First-principles data

Compound & Space group & System & Method & Remark & Result \\
\hline
Y3N2 & R-3m & (11-20) surface, 6.9 Å film & HSE06 & doubtful: it includes the strain energy of another functional's geometry & γ_surf 1.3 J m-2 \\
CaMg6La & P-6m2 & Pb on the Mg site (site 1 of 2), 1 in every 36 substituted & r2SCAN & - & a-axis length 7.050 angstrom; c-axis length 5.229 angstrom; avg. dopant–NN distance (12 neighbors) 3.404 angstrom; relative change in volume per atom 0.124 % \\
Pt4Pd4Bi & I4/mmm & (100) facet, film thickness 16.9 Å & rev-vdW-DF2 & doubtful: it includes the strain energy of another functional's geometry & γ_surf 2.0 J m-2 \\
SrO & P6_3/mmc & (10-11) facet, film thickness 14.9 Å & r2SCAN+SOC & doubtful: it includes the strain energy of another functional's geometry & γ_surf 1.1 J m-2 \\
CsK2OCl & P4/mbm & - & optB88-vdW & - & mean atomic volume 29 Å³/atom \\
BaSr4La & Amm2 & - & vdW-DF-C09 & - & density of states within about 0.4 eV of the Fermi energy 1.608 states/eV per atom \\
Sc5Co & C2/m & - & PET-OMat-S (machine-learned potential) & - & E_f -0.1 eV/atom \\
AtBr2Cl & Cmc2_1 & - & HSE06+D3(BJ) & - & calculated band gap 2.1 eV \\